First-principles data

Formula	Space group	Method	Result	expt.
TeSe₂	R3̄m, #166	r2SCAN+D4	density 5.59 g/cm³; energy above competing phases 24 meV/atom	-
γ-Y₂Si₂O₇	P2₁/c, #14	HSE06	calculated least direct gap 6.80 eV; calculated band gap with spin-orbit coupling 6.73 eV	-
ilmenite-type LiNbO₃	-	r2SCAN	density 4.40 g/cm³; energy above competing phases 30 meV/atom; cohesive energy 6.06 eV/atom	LiNbO3 (trigonal, R3c): density = 4.65 g/cm³
Sc4Pd2In5	Pbam	r2SCAN	bulk modulus 80 GPa	-
Au₈CrO₄(AsO₄)₇	C2, #5	r2SCAN	volume 16 Å³ per atom	-
NiAuSn₂	P3̄m1, #164	LDA	shear modulus 43 GPa; Young's modulus 117 GPa	-
Mn₂Fe₅Al(0 0 1) slab	I4/mmm, #139	r2SCAN	surface energy 2.4 J/m²	-
Zr5AlSn3	P63/mcm	r2SCAN	net moment 0.0 μB per atom	-
SrHf(BO3)2	R-3	r2SCAN+rVV10	volume 12 Å³ per atom	-
Cd3Te2Se	Cc	r2SCAN	electronic permittivity by r2SCAN 7.24	-
Ca₂Cu₂HfS₅	C2/m, #12	r2SCAN	energy of formation -1.6 eV per atom	-
ScTe	P6₃/mmc, #194	r2SCAN+rVV10	energy of formation -1.3 eV per atom	-